Computed values

formula & system & theory & remark & stable charge q for E$_{V}$ ≤ E$_{F}$ ≤ E$_{C}$ of Ge [e] \\
\hline
P incorporated in place of trivalent Ge (bonded to three Ge) near the interface of the GeO$_{2}$/Ge(001) stack & located in Ge, interface 1 at a distance of 0.8 Å & r2SCAN & one site in one model; shallow levels aren't counted & 0.00 \\